Crystal	System	Method	Remark	Relative Gibbs energy of the pre-reactive complex (25 °C, separated reactants as zero) [kJ mol⁻¹]	Gibbs free energy of the transition state (Si–O formation, Si–Si cleavage and 2 H transfers) relative to the separated reactants at 25 °C [kJ mol⁻¹]	Product-complex free energy at 25 °C, referenced to the free reactants [kJ mol⁻¹]
aqueous cleavage of the Si-Si bond of SiH2-Si on an edge of a ten-atom cage cut from silicon and capped with H, as on a (100) face (a cluster model of silicon) by acid hydrolysis with H3O⁺	extra explicit H2O: 3, etchant: 1 mol/L, pathway: direct, no adduct	ωB97M-V/C-PCM//B3LYP-D4	this method missed its lab check; probably too high, as the hydronium must stay beside the bond	42.3	190.2	11.1